Task: estimate the DFT-r2SCAN result for a (101)-oriented surface of ZrSiSe (zirconium silicon selenide) [P4/nmm, no. 129] (d_slab = 13.2 Å) (remark: doubtful: it includes the strain energy of another functional's geometry).
Answer: γ_surf 1.41 J m-2

Q: What does DFT-PBE give for Fe₂Pt₃Ni₃ [P-4m2, no. 115]?
A: The electronic density of states near the Fermi level (within about 0.4 eV) is 0.946 states/eV per atom, the spin polarization near E_F is -49.76 % and the largest on-site spin moment is 3.106 Bohr magnetons.

Task: estimate the HSE06@PBE result for a (110)-oriented surface of orthorhombic tridymite (silica) [C222₁, no. 20] (d_slab = 4.4 Å).
Answer: CBM depth below vacuum 2.41 eV
Measurements on SiO2 (amorphous) find an electron affinity of 0.9 eV (300 K, approximate).

Q: What does PBE0@PBE give for a (010)-oriented surface of ordered Ge₀.₅Si₀.₅O₂ [Pc, no. 7] (d_slab = 21.2 Å)?
A: The ionization energy is 9.80 eV.

Task: estimate the r²SCAN+D3(BJ) result for the (001) surface of Ag2CO3 [P21/m] (4.9 Å film).
Answer: γ_surf 0.68 J m-2

Task: estimate the DFT-PBE result for a (11-20)-oriented surface of Mg₄S₂SeTe [P3m1, no. 156] (d_slab = 6.3 Å) (remark: doubtful: it includes the strain energy of another functional's geometry).
Answer: γ_surf 0.44 J m-2

Task: estimate the DFT (LDA) result for a (11-20)-oriented surface of CuPt-ordered In₀.₅Ga₀.₅Sb (d_slab = 11.4 Å) (remark: doubtful: it includes the strain energy of another functional's geometry).
Answer: γ_surf 0.57 J m-2

Q: What does DFT-PBEsol give for oxygen replacing fluorine (O_{F}) in EuF₂ (europium(II) fluoride) [Fm-3m, no. 225] (substitution level 1/16)?
A: The substitution energy E_sub is -0.34 eV.

Task: estimate the DFT-PBEsol result for a neutral hydrogen interstitial (Hᵢ) in Ba₂TiNbO₆ [P4/mmm, no. 123] (supercell size: 30 atoms).
Answer: electronic density of states near the Fermi level (within about 0.4 eV) 0.227 states/eV per atom

Task: estimate the PET-OMAD-S (machine-learned potential) result for TiWSn₄ [Fdd2, no. 43].
Answer: V/N 20.8 Å3/atom

Q: What does PBEsol+D3 give for a neutral phosphorus vacancy (V_{P}) in ordered GaAs₀.₇₅P₀.₂₅ [P-43m, no. 215] (32-atom supercell, elemental reference states) (remark: doubtful: it includes the strain energy of another functional's geometry)?
A: The formation enthalpy is 3.65 eV.

Task: estimate the WC result for a neutral N vacancy (next to 4 Al) in GaAl2N3 [P3m1] (24-atom cell, from the pure elements) (remark: doubtful: it includes the strain energy of another functional's geometry).
Answer: formation enthalpy 5.98 eV

Task: estimate the DFT-PBEsol result for TiTaC₂ [R-3m, no. 166].
Answer: formation energy per atom -0.86 eV/atom

Q: What does DFT-PBEsol give for a (111)-oriented surface of K₂Te (potassium telluride) [Fm-3m, no. 225] (d_slab = 19.0 Å) (remark: doubtful: it includes the strain energy of another functional's geometry)?
A: The γ_surf is 0.16 J m-2.

Task: estimate the DFT-PBE result for RuPdSi4 [R-3m].
Answer: V/N 15.7 Å3/atom

Q: What does DFT-r2SCAN give for a (11-20)-oriented surface of InAl₂Sb₃ [P3m1, no. 156] (d_slab = 6.7 Å)?
A: The γ_surf is 0.58 J m-2.